Simulation summary

formula; system; method; remark; ΔE (P_up state minus P_down state) [J m-2]
MFM capacitor at 0 V (ferroelectric: tetragonal P4mm PbTiO3 (001), both electrodes: Al (001)); 16 cation planes thick, ending in TiO2 below and PbO above, fcc Al strained to fit the film, abrupt single-domain model; r2SCAN+rVV10; "not checked against measurements; an electrode reconstructed"; -0.63
MFM capacitor at 0 V (ferroelectric: Pca21 Hf0.5Zr0.5O2 (111), both electrodes: Pt (111)); 6 cation planes thick, ordered alloy, fcc Pt strained to fit the film, abrupt single-domain model, polarization counted from cubic fluorite, with W in place of all the outermost cations and 1 O added for each outermost cation at its top interface; PBEsol with a finer k-mesh on r2SCAN+rVV10 geometries; "not checked against measurements; an electrode reconstructed"; 0.03
orthorhombic (Pca2_1) HfO2(001) ferroelectric capacitor with Mo(110) electrodes at zero bias; 8 cation planes thick, bcc Mo strained to fit the film, abrupt single-domain model, polarization counted from cubic fluorite, with 1/2 N added for each outermost cation at its top interface; PBEsol with a finer k-mesh on r2SCAN+rVV10 geometries; not checked against measurements; -0.12
short-circuited TiN(111)/HfO2(001)/TiN(111) capacitor with a polar Pca2_1 film and Ti-terminated electrodes; 8 cation planes thick, rock-salt TiN strained to fit the film, abrupt single-domain model, polarization counted from cubic fluorite, with 1/2 O removed for each outermost cation at its top interface; RPBE on r2SCAN+rVV10 geometries; not checked against measurements; 0.01
orthorhombic (Pca2_1) Hf0.5Zr0.5O2(001) ferroelectric capacitor with W(110) electrodes at zero bias; 8 cation planes thick, ordered alloy, bcc W strained to fit the film, abrupt single-domain model, polarization counted from cubic fluorite, with Sr in place of all the outermost cations and 1 O removed for each outermost cation at its top interface; LDA on r2SCAN+rVV10 geometries; "not checked against measurements; an energy is sensitive to the k-mesh"; -0.02
a shorted capacitor of wurtzite Al0.67Sc0.33N (0001) between Ti-ended TiN(111) electrodes; 8 cation planes thick, ordered alloy with zigzag chains of the rarer cation, rock-salt TiN strained to fit the film, single domain, with Ga in place of all the outermost cations at its top interface; LDA on r2SCAN+rVV10 geometries; "not checked against measurements; the electrode is strained by up to 5.6%; an interface reacted"; -1.63
a shorted capacitor of tetragonal (P4mm) PbZr0.5Ti0.5O3 (001) between Au(001) electrodes; 16 cation planes thick, ending in (Zr,Ti)O2 below and PbO above, ordered alloy, fcc Au strained to fit the film, abrupt single-domain model; PBEsol on r2SCAN+rVV10 geometries; not checked against measurements; -0.60
a shorted capacitor of tetragonal (P4mm) PbTiO3 (001) between Cr(001) electrodes; 16 cation planes thick, ending in TiO2 below and PbO above, bcc Cr strained to fit the film, abrupt single-domain model; PBEsol on r2SCAN+rVV10 geometries; "not checked against measurements; an energy is sensitive to spin"; 0.85
short-circuited RuO2(100)/Hf0.5Zr0.5O2(001)/RuO2(100) capacitor with a polar Pca2_1 film and O-terminated electrodes; 8 cation planes thick, ordered alloy, rutile RuO2 strained to fit the film, abrupt single-domain model, polarization counted from cubic fluorite, with 1 O removed for each outermost cation at its top interface; RPBE on r2SCAN+rVV10 geometries; "not checked against measurements; an electrode reconstructed; an energy is sensitive to spin"; 0.34